Formula & System & Method & ⟨d(O–Ru)⟩ for bonds to the surface [Å] & Average Bader partial charge of the largest surface-bound fragment of a molecule [e] & Δμz of the cell relative to the uninhibited surface, with z along the outward normal and positive meaning positive end outward [e Å] \\
\hline
bare Ru(0001) surface & full inhibitor layer of isopropanol (bound by iPrOH → C3H7O* + ½ H2), 1.57 nm² cell, 3.8 molecules per nm² & r2SCAN+rVV10 & 2.17 & -0.55 & 1.73 \\